First-principles data

We ran r²SCAN+rVV10 on IrBaSb in P2₁3 and found that its formation energy is -0.75 eV/atom.
When Ti₄AuC₂Bi in P-6m2 is calculated with r2SCAN meta-GGA, the formation energy is -0.64 eV/atom.
We ran r2SCAN meta-GGA on Sn₆Au₂AgPt in P2₁/c and found that its formation energy is -0.10 eV/atom.
When Ni₃Co₂ in C2/m is calculated with r2SCAN meta-GGA, the formation energy is 0.09 eV/atom.
When La2Ni3AgGa4 in P-4m2 is calculated with r2SCAN meta-GGA, the formation energy is -0.51 eV/atom.
We ran r2SCAN meta-GGA on Pt₃TcPu₂Si₄ in P-4m2 and found that its formation energy is -0.99 eV/atom.
When Y2Cr4Ga3N3 in C2/c is calculated with r2SCAN meta-GGA, the formation energy is -0.81 eV/atom.
We ran r2SCAN meta-GGA on SnCo₆La₁₂ in Im-3 and found that its formation energy is -0.11 eV/atom.